Calculations on the initial uptake of HfCl4 after the inhibitor acetic acid (100 Pa; a full layer wherever it stays) on surface pair a-Si₃N₄ (NH₂ at 4.3 nm⁻², NH at 4.3 nm⁻²) versus a-SiO₂ (OH at 4.1 nm⁻²) (10 Pa precursor partial pressure) with transition-state theory on HSE06-D3(BJ)//r2SCAN+rVV10 (no better than guessing on published processes) (remark: r2SCAN+rVV10 missed its lab check on sticking probabilities; first steps on ideal surfaces, not a film's selectivity; one patch of a glass that a learned potential made; the limits are for a further step that takes 1 s or no time; the slab has a lower form; this approach missed its lab check on selectivity; uptake on Si3N4 may be too high; uptake on SiO2 may be too low) yield a lower limit of log10 of the uptake rate on Si3N4 over that on SiO2 (150 °C) of 0.0, a lower limit of log10 of the uptake rate on Si3N4 over that on SiO2 (250 °C) of -3.6, a upper limit of log10 of the uptake rate on Si3N4 over that on SiO2 (150 °C) of 3.6 and a upper limit of log10 of the uptake rate on Si3N4 over that on SiO2 (250 °C) of 3.8.